Q: What does HSE06 on r2SCAN geometries give for an H atom (neighbours In at 1.81 Å (which has 5 O), In at 2.04 Å (5 O); nearest O at 2.44 and 2.50 Å) at interstitial H (charge -1; as H on metal; nearest metals In at 1.8 Å, In at 2.0 Å, In at 3.3 Å, Zn at 3.4 Å and Ga at 3.4 Å) in amorphous InGaZnO4 with a low mass density of 5.53 g cm⁻³ (remark: such values missed their lab check, which had only other elements; a learned potential made the glass; usually not the lowest form at this charge)?
A: The C_Q (e²qQ/h) of ²H is 0.050 MHz and the asymmetry parameter of the nuclear quadrupole interaction is 0.45.